First-principles data

Sr5Ge3H in I4/mcm by r2SCAN => B0 36 GPa
CsIn2GaTh3Te3 in C2/m by r²SCAN+rVV10 => B0 37 GPa
PbSbF7 in P-1 by r2SCAN => B0 30 GPa
Na3Hf3W8N16 in P-3m1 by r²SCAN+rVV10 => B0 201 GPa
Co4Pt20SiP3 in P4/mmm by r2SCAN => B0 235 GPa
GdZn7TiV15O48 in P1 by r2SCAN => B0 82 GPa
ScAlTeO6 in P42nm by r²SCAN+rVV10 => B0 210 GPa
Ru4Zn2Si3 in P4/mmm by r2SCAN => B0 208 GPa
ordered CaMg0.5Cd0.5S2 in P4/mmm by r²SCAN+rVV10 => B0 71 GPa
Li6Hf2TiN6 in P-31m by r2SCAN => B0 143 GPa
yttrium fluorosulfide in P2_13 by r²SCAN+rVV10 => B0 85 GPa
InAlO3 in Pnma by r2SCAN => B0 220 GPa
Ta3WNi2N in P4mm by r2SCAN => B0 264 GPa
Mn2IrAu in P4/nmm by r2SCAN => B0 148 GPa
BiCu2SbSe4 in Pmn21 by r²SCAN+D4 => B0 49 GPa
AgCdIn2V3O12 in C2/c by r2SCAN => B0 80 GPa
LiMnSe2 in P-3m1 by r2SCAN => B0 49 GPa
danburite (CaSi2B2O8) by r2SCAN => B0 111 GPa [expt.: bulk modulus = 113.6 GPa (danburite, single crystal, isothermal, K' fixed at 4, single-crystal X-ray diffraction)]
Hf2IrZn in Fm-3m by r2SCAN => B0 168 GPa
CoSc2HfO6 in Ibca by r²SCAN+U => B0 182 GPa
SnB3O6 in R3 by r2SCAN => B0 33 GPa
Lu2Mg3O6 in R3m by r2SCAN => B0 127 GPa
Ba4Ti2O7(O2) in P4/nmm by r²SCAN+rVV10 => B0 115 GPa
Ba2LaO3 in Immm by r²SCAN+rVV10 => B0 93 GPa